GGA-PBEsol run on niobium (Nb) (P63/mmc, hexagonal), (10-10) slab, 9.4 Å thick film finished: work function = 4.16 eV; vs experiment: Nb (bcc, Im-3m): work function = 3.99 eV (thermal work function)
GGA-PBEsol run on Na1 Rh1 Se2 (R-3m, rhombohedral), (11-20) slab, 5.7 Å thick film finished: work function = 4.12 eV
GAM run on Fe2C (Pbcm), (010) surface, 7.3 Å film finished: work function = 4.62 eV
GGA-PBEsol run on Ti2W (P21/m), (010) surface, 4.5 Å film finished: work function = 4.44 eV
HSE06 hybrid DFT run on Ag1 Al2 Cu2 (P4/mbm, tetragonal), (100) slab, 10.7 Å thick film (remark: doubtful) finished: work function = 4.43 eV
HSE06 hybrid DFT run on Au3 Pt1 (Pmmm, orthorhombic), (110) slab, 9.3 Å thick film finished: work function = 5.36 eV
r2SCAN+SOC run on Lu1 Pt1 Sn1 (P-62m, hexagonal), (10-10) slab, 19.1 Å thick film finished: work function = 3.63 eV
r2SCAN meta-GGA run on ε1-Cu3Ge (Pmmn), (100) surface, 10.4 Å film finished: work function = 4.81 eV; vs experiment: Cu3Ge (Pmmn): work function = 4.47 eV (epitaxial film on sapphire, average value, Kelvin probe force microscopy)